Computed values

YB3O6 (Ibam) by DFT (r2SCAN) => me* 0.98 mₑ
Sc3Si2N3O4 (I-4m2) by DFT (PBEsol) => me* 0.67 mₑ
Li2ScYS4 (C2/m) by DFT (PBE) (remark: doubtful) => me* 0.55 mₑ
orthorhombic lead gallium niobium oxide (Pb2GaNbO6) (Amm2) by AM05 (remark: doubtful) => me* 3.04 mₑ
cubic O2Zr (Fm-3m) by DFT (PBE) => me* 0.83 mₑ
trigonal BIn5N6 (P31m) by r2SCAN+D3(BJ)-ATM => me* 0.07 mₑ
monoclinic BaO2STi (Pm), -1.6% uniaxial strain along [010] by DFT (r2SCAN) (remark: doubtful) => me* 1.18 mₑ
GeZr2TiO8 (C2/m), on the lattice of HfZr2TiO8 by DFT (PBE) => me* 0.72 mₑ
GaAl2N3 (C222) by DFT (PBEsol) (remark: doubtful) => me* 0.31 mₑ
3R-MoS2, +2.4% uniaxial strain along [11-20] by non-SCC DFTB+LJ (tight binding) (remark: doubtful) => me* 0.85 mₑ [lab value: MoS2 (P63/mmc): electron mass 0.85 m_e (approximate, electron-doped surface layer, density of order 1e13 cm-2, ARPES)]
rhombohedral ordered K0.5Na0.5NbO3 (R3m) by DFT (PBE) => me* 0.94 mₑ
cadmium telluride (CdTe), at 1 GPa by GLLB-SC => me* 0.09 mₑ [lab value: CdTe (zincblende, F-43m) at ambient pressure: electron mass 0.1 m_e (300 K)]
orthorhombic AlBGaP3 (Imm2) by DFT (PBEsol) => me* 0.34 mₑ
monoclinic scandium aluminum oxide (ScAlO3) (C2/m), +4.5% biaxial strain in the (001) plane, other dimensions held by DFT (PBEsol) => me* 0.53 mₑ
monoclinic tantalum vanadium niobium oxide (TaVNb2O10) (Cm) by rSCAN (remark: doubtful: the cells may differ in a second way, such as a distortion that only some of them made, so their differences needn't come from the stated change) => me* 0.88 mₑ
rhombohedral ordered In1.5Ga0.5O3 (R3) by revPBE => me* 0.15 mₑ